First-principles data

compound & symmetry & case & functional & remark & result \\
\hline
amorphous InGaZnO_x (In/Ga/Zn molar ratio 3/2/1) & - & O atom (neighbours Zn at 2.08 Å (which has 4 O), In at 2.15 Å (6 O), In at 2.18 Å (6 O), In at 2.23 Å (6 O); 2.7 Å from the defect) at an O vacancy (charge +2; the missing O was bonded to 1 Ga and 3 Zn; nearest metals Zn at 2.4 Å, Zn at 2.5 Å, Zn at 2.6 Å, Ga at 2.7 Å and In at 3.1 Å), 1 eV broadening, energy scale calibrated to ZnO's measured peak & r²SCAN with half a core hole & not checked against measurements; a learned potential made the glass & O K-edge XANES peak height (absolute cross section, peak 1 of 2) 1.28 Mb; O K-edge XANES peak height (absolute cross section, 2nd of 2 peaks) 0.83 Mb \\
adsorbate-free RuAl(110) & - & ordered monolayer of the alcohol C18H38O (R-OH → RO* + ½ H2, R = octadecyl), 3.19 molecules per nm², 2 per cell & rev-vdW-DF2 & r2SCAN+rVV10's magnetism here may be an artefact & number of gauche defects in the chains 0 per cell; average number of bonds anchoring the adsorbate to the surface 3 per molecule; average O–Al bond length (molecule–surface) 1.98 angstrom; average O–Ru bond length (molecule–surface) 2.46 angstrom \\
F_S point defect in unsupported puckered 2D GeS & - & - & r²SCAN+rVV10 & such values missed their lab check & (+1/0) CTL above the VBM 0.77 eV; (+1/0) CTL below the CBM 1.21 eV; vacuum-aligned ε(+1/0) -4.56 eV \\
orthorhombic Sb2Se3 & Pnma & Bi on Sb's site, on the 4c site with 6 Se neighbours at a mean 2.95 Å, with the pure elements as reservoirs & r²SCAN+rVV10 with HSE06 band edges & not checked against measurements & E_form (EF at midgap) -0.34 eV; energetically most favorable charge state, Fermi level halfway between VBM and CBM 0.00 e \\
(110) face of GaP, otherwise bare & - & reaction H* + H* → H2(g) (recombinative desorption) at two top atoms that face each other across a trough (Ga-H and P-H), 1.25 nm² cell & rev-vdW-DF2//r²SCAN+rVV10 & not checked against measurements; a state may be no true minimum & surface reaction energy before desorption of the gaseous product -0.04 eV; E_des of the gas-phase product 0.08 eV \\
HfZrO4 & Pc & La on Zr's site next to interstitial H, polar orthorhombic phase, Hf and Zr in alternate (001) planes, charge -1, spin 1/2, about C1 symmetry, nucleus: Zr with 7 O at 2.08 to 2.21 Å, 3.29 Å from the atom with the most spin & PBEsol on HSE06 geometries & this charge is never the stable one & spin density integrated over the atom's Voronoi cell 0.140 electrons \\
3C-carborundum & - & Ga_C center, charge +1, 2 unpaired electrons, no free-carrier scattering, 1e20 defects/cm³, 300 K, relaxation-time approximation & HSE06 (partly with r²SCAN force constants) + T-matrix and Boltzmann transport & the same calculation in r2SCAN missed its lab check on dopants that give free carriers; the defect's scattering is probably a little low; leaves out scattering by the defect's spin or reorientation; may not be converged in the phonon mesh; rough, as its electronic state depends on the k-points & vibrational frequency below which modes carry 50% of the phonon heat flux 1.9 THz; phonon MFP Λ at κ_cum/κL = 50% 3000 nm \\
zinc-blende InP & F-43m & Cd on In's site next to S on P's site, charge 0, atom: P with 1 Cd at 2.52 Å and 3 In at 2.53 to 2.54 Å, 2.5 Å from the defect & HSE06 ΔSCF on r²SCAN geometries & such values missed their lab check, which had only other elements; one k-point can split like atoms by about 0.3 eV & P 2p XPS chemical shift relative to the defect-free host -0.26 eV \\
gaseous Ir(hfac)(CO) & - & name: carbonyl(hexafluoroacetylacetonato)iridium & binary-encounter-Bethe (BEB) theory on G0W0 levels//ωB97X-D3(BJ) & not checked against measurements & electron collisional ionisation rate coefficient in a Maxwellian plasma with kT_e = 2 eV 7.7e-16 m³/s; electron collisional ionisation rate coefficient in a Maxwellian plasma with kT_e = 3 eV 5.1e-15 m³/s; electron collisional ionisation rate coefficient in a Maxwellian plasma with kT_e = 5 eV 3e-14 m³/s; electron collisional ionisation rate coefficient in a Maxwellian plasma with kT_e = 10 eV 1.6e-13 m³/s \\
Sb_Si near the Si₄O₅N₂/Si(001) interface & - & 1.2 Å into the amorphous Si4O5N2 from interface 2, at a site bonded to 1 N + 3 O & TASK & one site in one model; not converged with the cell's size; the same calculation in HSE06 missed its lab check & Hubbard U of the defect level, U_eff, with q = 0 as the middle charge state 0.02 eV \\
clean Cu(111) & - & band of the antisymmetric Cu-O stretch of O bonded to three Cu (2 modes per cell) at the reacting site after the step RuO4 → RuO3* + O*, 0.9 nm² cell & rev-vdW-DF2 & not checked against measurements; the product may have lower forms & out-of-plane IR intensity per cell 0.0 km/mol \\
interstitial H near the interface of SiO2 on GaN(1-100) & - & 5.3 Å into the GaN from interface 1, bonded to 1 N at charge +1, bonded to 3 Ga at charge -1 & HISS & one site in one model; one charge is only metastable; its depth differs with its charge; the same calculation in HSE06 missed its lab check & +1/0 CTL relative to the GaN VBM 4.18 eV \\
step SiH₄* + I* → SiH₃* + HI* on Si-terminated NbSi₂(101̄2) at a pre-existing I coverage of 5.2 per nm² & - & 1.53 nm² cell & optB88-vdW//rev-vdW-DF2 & the same calculation in rev-vdW-DF2 missed its lab check on clean surfaces' barriers; the layer rearranges into a higher form than its reference, and a lower one may exist; an adsorbed state may be short-lived; the barrier may be too high, as the path starts above the reactants' lowest state & reverse reaction barrier with respect to separately adsorbed products 1.77 eV \\
amorphous InGaZnO_x (In/Ga/Zn molar ratio 4/1/1) & - & Ga atom (bonded to 4 O; 2.58 Å from the defect) at interstitial H (charge +1; as a hydroxyl; nearest metals Zn at 2.4 Å, Zn at 2.5 Å, In at 2.6 Å, Ga at 2.6 Å and Ga at 2.8 Å) & r2SCAN & such values missed their lab check; a learned potential made the glass; the sign means little, as η is near 1 & ⁷¹Ga quadrupolar coupling constant C_Q 18.1 MHz; electric field gradient asymmetry parameter 0.95 \\
amorphous In-Zn oxide (In:Zn = 5:1) & - & O atom (bonded to 4 In; to 3 In without the defect; 3.62 Å from the defect) at interstitial H (charge -1; as H on metal; nearest metals In at 1.7 Å, In at 2.5 Å, In at 3.1 Å, In at 3.3 Å and In at 3.4 Å) & LAK on r²SCAN geometries & such values missed their lab check; a learned potential made the glass; usually not the lowest form at this charge; includes a lasting rearrangement of the glass; the sign means little, as η is near 1 & C_Q(¹⁷O) 3.53 MHz \\
CH₃CH₂CH₃ on Co/Si-terminated CoSi₂(110) & - & - & rev-vdW-DF2 & - & ZPE change on adsorption -0.01 eV; net atoms-in-molecules (AIM) charge of the adsorbate -0.01 e; ΔWF on adsorption, 1.21 nm² per adsorbate -0.30 eV; wavenumber of the stiffest harmonic adsorbate mode 3000 cm⁻¹ \\
aqueous Ga-N scission with HF₂⁻ as the etching species (Ga(OH)₂(H₂O)-NHGa(OH)₂(H₂O) cluster for GaN) & - & 3 further explicit waters, etchant at 1 mol/L, a path on which the metal first binds the new group & ωB97M-V/SMD//B3LYP-D4 & this method missed its lab check; includes the metal's uptake of water; the metal may hold too few waters; forms with a further bridge, which can be much lower, were left out & ΔEel(separated reactants → product complex) -131.8 kJ/mol \\
IrCl3 adsorbed on Si-terminated IrSi(011) (axes b < a < c) precovered with 7.6 CH3 per nm² & - & 1.57 nm² cell & rev-vdW-DF2 & this method missed its lab check on clean surfaces; the layer rearranges into a higher form than its reference, and a lower one may exist; it may split as it lands & energy of adsorption (negative = exothermic) -2.45 eV \\
amorphous InGaZnO_x (In/Ga/Zn molar ratio 2/3/1) & - & O atom (bonded to 2 Ga and 2 Zn; 3.89 Å from the defect) at an O vacancy holding one H (charge +1; as H on metal; the missing O was bonded to 2 In and 2 Ga; nearest metals Ga at 1.9 Å, Ga at 2.4 Å, In at 2.4 Å, In at 2.8 Å and In at 3.4 Å) & LAK on r²SCAN geometries & such values missed their lab check; a learned potential made the glass & C_Q(¹⁷O) 3.54 MHz \\
single Mn adatom at an A step (with a square microfacet) of Al(111) & - & - & RPBE & the same calculation in r2SCAN+rVV10 missed its lab check on metal adatoms; the adatom is metastable, as it's lower once it enters or rearranges the surface & adatom adsorption energy at the lower step edge, referenced to the isolated atom (negative if bound) -2.735 eV \\
single W adatom on monolayer WS₂ under 1.5% of biaxial tension & - & - & r²SCAN+rVV10 & this method missed its lab check on metal adatoms; the adatom is metastable, as it's lower once it enters or rearranges the surface & energy change on adsorbing an isolated atom on the surface (negative if bound) -1.496 eV \\
reaction Al(CH3CH(CH2)CH3)3* → Al(CH3CH(CH2)CH3)2* + CH3CH(CH2)CH3* on Al/Ni-terminated NiAl(110) precovered with 1.2 acac per nm² & - & 1.64 nm² cell, acac: acetylacetonate & RPBE//rev-vdW-DF2 & the saddle has no imaginary mode on a rigid slab; the reactant is unbound in this method, so this means little; the top lies below the separated reactants or products & activation barrier relative to the adsorbed reactant -0.48 eV \\
Al(hfac)Cl2 adsorbed on Al/Cu-terminated η2-CuAl(001) (axes b < c < a) & - & hfac: hexafluoroacetylacetonate & optB88-vdW//rev-vdW-DF2 & the same calculation in rev-vdW-DF2 missed its lab check & energy of adsorption (negative = exothermic) -3.42 eV; ΔEf relative to Al(s), HCl(g), H₂O(g), CH₄(g), HF(g) and H₂(g) 1.82 eV \\
strontium difluoride & No. 225 & fluorite-type structure, in tension along [100], other stresses relaxed & r2SCAN & past the first instability in r2SCAN & ε_trans along [010] at ε_axial = +17.5% -3.5 %; ε_trans along [010] at ε_axial = +20% -3.8 %; ε_trans along [010] at ε_axial = +22.5% -4.0 %; ε_trans along [010] at ε_axial = +25% -4.0 %; ε_trans along [010] at ε_axial = +27.5% -4.1 %; ε_trans along [010] at ε_axial = +30% -4.1 % \\